{"compound": "LaNi2GaSi", "space_group": "#107", "method": "PBE", "density ρ [g/cm3]": 6.816, "average nearest-neighbor distance ⟨dNN⟩ [angstrom]": 2.509, "cell parameter a [angstrom]": 4.175, "cell parameter along the c axis [angstrom]": 9.901, "average distance from the Ga site to its 5 nearest neighbors [angstrom]": 2.483}
{"compound": "Ti2SiGe", "space_group": "P21/m", "system": "-0.5% biaxial strain in the (001) plane", "method": "PBEsol", "longest Si bond length in the first coordination shell [angstrom]": 2.837, "relative change in the (001) interplanar spacing [%]": 0.473}
{"compound": "In2SeS", "system": "two-dimensional structure, -2% in-plane biaxial strain", "method": "HSE03", "theoretical band gap [eV]": 2.54}
{"compound": "CdZnSeTe", "space_group": "#25", "system": "+2% (001) biaxial strain", "method": "Stillinger-Weber (force field)", "ΔE vs. the undeformed cell [meV per atom]": 5.082, "mean in-plane stress σ∥ (positive = tensile) [GPa]": 1.428}
{"compound": "Y2Al3BN6", "space_group": "#156", "method": "MACE-MPA-0 (machine-learned potential)", "average volume per atom [Å3/atom]": 12.5}
{"compound": "ZrHfO4", "space_group": "Cmmm", "method": "PBE", "VRH shear modulus G [GPa]": 99.40, "modulus of elasticity (Hill average) [GPa]": 257.1, "ν_VRH": 0.293, "polycrystalline longitudinal sound velocity [km/s]": 6.847, "aggregate shear-wave velocity VS [km/s]": 3.704}
{"compound": "HfZrNb2Si4", "space_group": "#47", "system": "at 9 GPa", "method": "PBEsol", "average DOS within approximately ±0.2 eV of the Fermi level [states/eV per atom]": 0.488}
{"compound": "Ir2CoAl3", "space_group": "#12", "system": "uniaxially strained by +1.2% along [010]", "method": "PBEsol", "longest Al bond length in the first coordination shell [angstrom]": 3.093, "mean lateral strain ε_lat [%]": -0.329}